| crystal | system | functional | remark | reaction barrier measured from the adsorbed reactant [eV] |
|---|---|---|---|---|
| reaction Ru(CH2CHCH2)(cod)* → Ru(CH2CHCH2)* + cod* on Ru(0001) | cod: 1,5-cyclooctadiene | r2SCAN+rVV10//rev-vdW-DF2 | the same calculation in rev-vdW-DF2 missed its lab check; only an estimate, as no saddle converged | 1.79 |